Computed values

We ran HSE06 + transition-state theory with r2SCAN prefactors on an interstitial O2 molecule in 1:1:2 amorphous In-Ga-Zn oxide (ratio In:Ga:Zn) (mean over sites beside voids) (remark: a learned potential made the glass; not checked against measurements; it may sooner change its charge at most sites; a lower hop is often missed; one hop doesn't show how mobile it is) and found that its log10 of the per-second rate of O2 relocation over the lowest barrier, 0 charge state, 100 °C is -12.2, its log10 of the per-second rate of O2 relocation over the lowest barrier, 0 charge state, 250 °C is -5.2 and its log10 of the per-second rate of O2 relocation over the lowest barrier, 0 charge state, 400 °C is -1.3.

We ran DD-r2SCAN on the N–vacancy complex (N_O–V_O) in baddeleyite-type hafnium oxide (on the O site with 3 Hf neighbours at a mean 2.08 Å and the O site with 3 Hf neighbours at a mean 2.08 Å, net spin 0 μB at charge +3 and 1 μB at charge +2, in a metastable form at charge +2) (remark: one charge is never the lowest (negative U); from an extrapolated curve; such barriers missed their lab check, and real ones can be far lower) and found that its classical e⁻ capture barrier (CCD curve crossing, q_initial = +3) is 0.40 eV.

We ran RPBE on rescaled r2SCAN geometries on a freestanding 1.81-nm-thick (112)-oriented thin film of niobium arsenide (I41md) (16 atomic layers, unlike faces with the top one Nb-terminated, 300 K, current along [11-1]) (remark: not checked against measurements; functionals differ widely on its moments) and found that its G_ball/W (ΔE_F = -0.2 eV) is 2.53 G₀/nm, its G_ball/W (ΔE_F = -0.1 eV) is 2.44 G₀/nm, its G_ball/W (ΔE_F = +0.1 eV) is 3.10 G₀/nm and its G_ball/W (ΔE_F = +0.2 eV) is 3.80 G₀/nm.

When Hf on Al's site next to Zr on Al's site in wurtzite AlN (P63mc) (charge -1, spin 1/2, about Cs symmetry, nucleus: Zr with 5 N at 2.11 to 2.67 Å, part of the defect and with the most spin) is calculated with DD-PBE0 on HSE06 geometries (remark: hardly checked against measurements for such a metal; the orbital term is left out, and may be large; the isotropic part lacks core polarization), the ⁹¹Zr anisotropic hyperfine coupling constant b (A∥ = a + 2b) is 9.71 MHz.

When the reaction Me-amd* → CH3NC(CH3)NCH2* + H* on Al-terminated NiAl(100) (Me-amd: N,N'-dimethylacetamidinate) is calculated with optB88-vdW//rev-vdW-DF2 (remark: the same calculation in rev-vdW-DF2 missed its lab check), the forward barrier E_a,fwd, referenced to the adsorbed reactant is 0.74 eV.

When Mo randomly substituted for Ru in ruthenium (P63/mmc) (3.1 per 100 lattice sites, atoms at rest, averaged over directions) is calculated with LDA + Kubo-Greenwood on PBEsol geometries, the residual (zero-temperature) resistivity is 3.5 μΩ-cm and the specific residual resistivity of the defects ρ_0/c is 1.1 μΩ cm per % of sites.

When the recoil ejection of I from the surface of H-passivated Si(111) (one H per top-layer Si) after substitution of I for H at 7.8 nm⁻² (kick along the outward normal to the I atom, which has 1 I-Si bond to the surface and is outermost, 1.15 nm² cell at 0 K) is calculated with r2SCAN molecular dynamics (remark: not checked against measurements), the estimated outward translational energy of the desorbed I atom after a recoil of 3.238 eV is 0.04 eV, the estimated outward translational energy of the desorbed I atom after a recoil of 3.416 eV is 0.20 eV and the estimated outward translational energy of the desorbed I atom after a recoil of 3.621 eV is 0.41 eV.

When Pt on In's site in wurtzite InN (P63mc) is calculated with DFT-r2SCAN (remark: the spin is unsure; a lower state may be missing), the number of unpaired electrons (q = +3) is 0.0, the number of unpaired electrons (q = +2) is 1 and the Pt site-projected magnetic moment inside the PAW augmentation sphere, defect charge +2 is 0.40 μ_B.

We ran DFT-r2SCAN on Zn2SnO4 (P4122) with 6.25% Sb substitution for Zn (1.5×10²¹ cm⁻³) (periodic array of neutral dopants, site beside 4 O, at the undoped r2SCAN lattice, site symmetry 2) (remark: not checked against measurements) and found that its eigenstrain along the c axis is 1.003 %, its lattice strain perpendicular to the c axis upon cell relaxation is 0.768 %, its relative change in lattice parameter per unit dopant concentration is 5.49 Å3 and its computed bandgap shift caused solely by the dopants' lattice strain is -0.110 eV.

When the reaction O-H* + InMe3 → O-InMe2* + CH4 (first ligand exchange) on α-cristobalite SiO2(101) with 2.4 –OSiMe3 and 2.4 OH per square nanometre (1.63 nm² cell) is calculated with r2SCAN+rVV10 (remark: not checked against measurements), the ΔE_ads of the pre-reaction complex (negative when bound) is -0.72 eV, the ΔE from infinitely separated reactants to infinitely separated products is -1.20 eV, the E(separated products) − E(separated reactants) at the best site found is -1.57 eV, the reaction energy ΔE_r before product desorption, referenced to the separated reactants is -1.44 eV and the ΔE for desorption of the volatile product is 0.24 eV.

When F at an interstitial site (F_i) in bixbyite indium oxide (Ia-3) (charge -1, C3 symmetry, local vibrational mode: the highest of 2, mostly of atoms other than the defect's F, 2-fold degenerate) is calculated with DFT-r2SCAN (remark: its lab check passed, but had no case like this; may lie within the host's longitudinal optical band), the harmonic vibrational wavenumber is 653 1/cm and the harmonic frequency calculated in the 80-atom host supercell with one k-point is 671 1/cm.

We ran binary-encounter-Bethe (BEB) theory on Hartree-Fock orbitals with an ωB97M-V threshold on gaseous TiCl3(hmds) (name: (bis(trimethylsilyl)amido)trichlorotitanium) (remark: not checked against measurements) and found that its σ_max (total electron-impact ionization) is 35.8 Å² and its electron kinetic energy at the ionisation cross-section peak (E_peak) is 74 eV.

We ran DFT-r2SCAN on near-interface O vacancy in Al2O3/GaN(0001) (1.1 Å into the amorphous Al2O3 from interface 2, the N face, (000-1), of GaN against Al2O3) (remark: one site in one model; one charge is only metastable; the glass itself may hold the carrier; the defect moves or rebonds away from this site; the same calculation in HSE06 missed its lab check) and found that its thermodynamic charge transition level ε(0/-1) referenced to the GaN valence band maximum is 3.08 eV.

When Pd on Ga's site in zinc-blende GaAs (F-43m) (charge -1, spin 1, about C3v symmetry, nucleus: As with 3 Ga at 2.42 to 2.45 Å and 1 Pd at 2.44 Å, 2.44 Å from the atom with the most spin, mean of 3 alike) is calculated with r2SCAN on HSE06 geometries (remark: the ground state is unsure; sensitive to the k-mesh), the C_Q(⁷⁵As) is -20.3 MHz and the Voronoi spin population of the atom is 0.215 electrons.

When a Ti atom (in C12H21O2Ti; bonded to 2 O and 5 C, and to O of the surface) of the adsorbed product of the step O-H* + Ti(C5Me5)(OMe)3 → O-Ti(C5Me5)(OMe)2* + MeOH on hydroxylated anatase TiO2(001), with 4.7 terminal OH per nm² (coverage 0.78 per nm²) is calculated with HSE06 ΔSCF on r2SCAN+rVV10 geometries (remark: its lab check passed, but had no case like this; the real surface's full reconstruction is left out; its calibration, in a metal, may not carry over; the product may have lower forms; less sure for a transition metal in a compound), the Ti 2p3/2 BE (vs. E_vac of the adsorbate-free surface, one-point calibration to experiment) is 461.96 eV.

We ran r2SCAN+rVV10 on the reaction Si-O + NH3 → Si-NH2 + H-O of one molecule with one Si-O bond in Hf2Si2O5N2 with an amorphous structure (at one 1.59 Å bond picked as typical, with the attacked Si bonded to 4 O, and the leaving O to 1 Si and 1 Hf at an angle of 129° to the bond) (remark: barely checked against measurements; a learned potential made the glass; probably about 0.2 eV too low, to judge by coupled cluster on molecules; the search is unsure in glasses with a metal; the highest of 2 saddles; a higher saddle may lie on the way) and found that its transition-state energy relative to the gas-phase molecule and pristine glass is 3.05 eV.